| formula | symmetry | theory | remark | energy of mixing ΔE_mix (reference states: Ga4TeSe3 and Ga4TeS3, both in space group P3m1) [meV/atom] |
|---|---|---|---|---|
| ordered GaTe0.25Se0.375S0.375 | P3m1 | PBE+D3 | doubtful: it includes the strain energy of another functional's geometry | 5.437 |
| ordered GaTe0.25Se0.125S0.625 | P3m1 | r2SCAN+D4 | doubtful: it includes the strain energy of another functional's geometry | 3.009 |